[r2SCAN with HSE06 band edges] YScO3 (Pnma), Y on Sc's site, in the growth that favours it most (remark: further charges may be stable): formation energy with Fermi level in mid gap = 0.78 eV